Calculated properties

A Zn atom (bonded to 4 O; 3.80 Å from the defect) at interstitial H (charge -1; as H on metal; nearest metals In at 1.7 Å, Zn at 3.2 Å, Ga at 3.4 Å, Ga at 3.7 Å and Zn at 3.8 Å) in amorphous InGaZnO4 of low density (4.75 g/cm³) was studied in r2SCAN meta-GGA (remark: not checked against measurements; a learned potential made the glass; usually not the lowest form at this charge; without the cell's charged background, about 0.2 eV higher per unit of positive charge; with the core hole its sign may differ), where its initial-state Zn 1s core-level binding energy shift relative to the Zn average in the defect-free film equals -0.69 eV and its change in the atom's initial-state Zn 1s binding energy on introducing the defect equals -0.17 eV.